PBEsol gives triclinic ZnLa₂SiO₆ [P-1] a heat of formation of -2.94 eV atom⁻¹.